DFT results

Task: estimate the LDA result for Ca$_{2}$Si$_{3}$O$_{8}$ (C2/m) (remark: doubtful: it includes the strain energy of another functional's geometry).
Answer: ΔE$_{f}$ -3.27 eV/atom

Q: What does PBEsol give for Ti$_{2}$InSb$_{3}$ (P-4m2)?
A: The ΔE$_{f}$ is -0.31 eV/atom.

Q: What does PBEsol give for Ga4As3Sb (Amm2)?
A: The ΔE$_{f}$ is -0.23 eV/atom.

Q: What does PBEsol give for CsRbHCl (R3m)?
A: The ΔE$_{f}$ is -1.09 eV/atom.

Task: estimate the PET-OMat-S (machine-learned potential) result for AgNi (Pm-3m).
Answer: ΔE$_{f}$ 0.30 eV/atom

Q: What does PET-MAD-S 1.6 (machine-learned potential) give for CdZnS$_{2}$ (P-4m2)?
A: The ΔE$_{f}$ is -0.91 eV/atom.

Q: What does HSE06 give for Sn$_{3}$TeS$_{2}$Se$_{3}$ (P3m1) (remark: doubtful: it includes the strain energy of another functional's geometry)?
A: The ΔE$_{f}$ is -0.31 eV/atom.

Q: What does PBEsol give for ScCu$_{5}$ (P6/mmm)?
A: The ΔE$_{f}$ is -0.13 eV/atom.

Q: What does MS1 give for GaAlBP$_{3}$ (P3m1)?
A: The ΔE$_{f}$ is -0.33 eV/atom.

Task: estimate the r²SCAN result for Ti$_{3}$WC$_{3}$N (R3m).
Answer: ΔE$_{f}$ -1.04 eV/atom

Q: What does r²SCAN give for TiNbPd$_{2}$ (P4/mmm)?
A: The ΔE$_{f}$ is -0.39 eV/atom.

Task: estimate the LAK result for Cu$_{2}$CdGeSe$_{2}$S$_{2}$ (P1) (remark: doubtful: it includes the strain energy of another functional's geometry).
Answer: ΔE$_{f}$ -0.51 eV/atom